First-principles data

With r2SCAN+rVV10, we obtain for 2D SnTe (monolayer, SnS prototype) (armchair lattice constant changed by -2%, zigzag unchanged, internal coordinates relaxed from a polar input structure) (remark: not checked against measurements) a minimum bond length d(Sn–Te) for Sn in 5-fold coordination of 2.90 Å and a max d(Sn-Te) for CN(Sn) = 5 of 3.29 Å.